Computed values

| formula | symmetry | system | method | (001) out-of-plane strain [%] |
|---|---|---|---|---|
| rutile GeO2 | #136 | +1% (001) biaxial strain | DFT-PBEsol | -0.601 |